Simulation summary

r2SCAN gives O vacancy with added S near the amorphous SiO₂/amorphous InGaZnO₄ interface (6.4 Å into the amorphous InGaZnO4 from interface 1) (remark: one site in one model; a nearby site is lower; a lower state of another sort isn't counted; a lower structure may be missing; the passivant doesn't stay bonded at the defect; includes a wider rearrangement of the stack; an unsure charge correction; not checked against measurements) a passivation energy ΔE_pass relative to solid orthorhombic S₈ (negative = exothermic), EF at midgap of amorphous InGaZnO₄ of -1.08 eV and an E_pass for H₂S passivation with H₂ evolution, negative if exothermic, EF = midgap of amorphous InGaZnO₄ of -0.80 eV. HSE06 predicts that O vacancy with added S near the amorphous HfO₂/amorphous In₃GaZn₂O₈ interface (0.5 Å into the amorphous In3GaZn2O8 from interface 1) (remark: one site in one model; a lower structure may be missing; includes a wider rearrangement of the stack; not checked against measurements) has a passivation energy ΔE_pass relative to solid orthorhombic S₈ (negative = exothermic), EF at midgap of amorphous In₃GaZn₂O₈ of -1.95 eV and an E_pass for H₂S passivation with H₂ evolution, negative if exothermic, EF = midgap of amorphous In₃GaZn₂O₈ of -1.52 eV.